[DFT (r2SCAN)] AgAuCuTaTe4 (space group P222, #16): hole eff. mass (directional harmonic avg.) = 0.443 m_e
[DFT-PBEsol] O3SrZn2 (space group Immm, #71): Debye temperature from elastic wave velocities = 448.0 K
[LDA (VWN)] BaN2Zr (space group I-42d, #122) (remark: doubtful: it includes the strain energy of another functional's geometry): total energy with respect to the P4/nmm structure = 100.4 meV/atom
[TASK] CaGa2As2O7 (space group R32): electron effective mass m* = 1.55 m_e
[SevenNet-l3i5 (machine-learned potential)] ordered CdS0.6Se0.4 (space group I-4m2, #119), +2% uniaxial strain along [001]: lowest zone-centre optic mode frequency (negative when imaginary) = 35.78 1/cm
[DFT-PBEsol] CMo2Si2 (space group P63/mmc, #194): elastic stiffness constant C33 = 473.3 GPa, elastic stiffness constant C44 = 78.50 GPa, ν_VRH = 0.335, longitudinal sound velocity v_l (polycrystalline) = 6.813 km/s, transverse wave speed c_T in a polycrystalline solid = 3.391 km/s, Debye temperature from elastic wave velocities = 474.1 K
[optB86b-vdW] CdSe (space group Fm-3m), -1% biaxial strain in the (001) plane: density of states within about 0.2 eV of the Fermi energy = 0.313 states/eV per atom, ⟨v_F⟩ = 4.024 10⁵ m/s, E(ε) − E(0) = 2.100 meV/atom, average in-plane normal stress (+ tensile, − compressive) = -1.362 GPa
[DFT (r2SCAN)] CdMgSc8Zr2 (space group I4/mmm, #139), +0.8% biaxial strain in the (110) plane (remark: without LO-TO splitting): highest-frequency Γ mode without LO–TO splitting = 261 1/cm
[hybrid DFT (HSE06)] STi2 (space group P63/mmc, #194): calculated E_gap = 0.00 eV; vs measured: STi2 (Pnnm): band gap = 0 eV (metallic, no gap)
[DFT (r2SCAN)] Cd3S4Sn (space group P4/mmm, #123): cell volume per atom = 21.3 Å³ per atom
[MACE-MPA-0 (machine-learned potential)] CdAg6Al (space group P-6m2): ΔH_f = -0.05 eV per atom
[hybrid DFT (HSE06)] Fe2MnSi (space group Fm-3m, #225), -0.8% biaxial strain in the (110) plane: magnetization M = 2.28 μB per atom; vs measured: unstrained Fe2MnSi (L2_1, Fm-3m): saturation moment per atom = 0.6 μB (5 K, bulk, prepared at 900 C)